DFT results

LiInF3 (space group #2), (110)-oriented surface, 8.8 Å thick by HISS+SOC (remark: doubtful: it includes the strain energy of another functional's geometry) => surface energy 1.05 J m⁻²
PtAg3 (space group #12), (010)-oriented surface, 5.7 Å thick by BEEF-vdW (remark: doubtful: it includes the strain energy of another functional's geometry) => surface energy 1.06 J m⁻²
Ti5In2Sn (space group #139), (100)-oriented surface, 4.1 Å thick by HISS (remark: doubtful: it includes the strain energy of another functional's geometry) => surface energy 1.66 J m⁻²
Rh4Pt5Zn (space group #123), (110)-oriented surface, 5.8 Å thick by DFT (PBEsol) => surface energy 2.38 J m⁻²